{"formula": "cubic diamond (C)", "case": "sulfur substitutional, charge +1, 1 unpaired electron", "xc": "GGA-PBEsol", "remark": "from a small supercell, whose images affect the defect strongly", "distance from S to C (the 3 nearest C) [Å]": 1.68, "distance from S to C (the 4th nearest C) [Å]": 1.81}